First-principles data

PBEsol gives Pt4Ag3Sn (I4/mmm) (under biaxial strain of -1.2% in the (110) plane) (remark: doubtful: the k-mesh, or the interpolation on it, may be too coarse) a density of states within about 0.2 eV of the Fermi level of 0.340 states/eV per atom.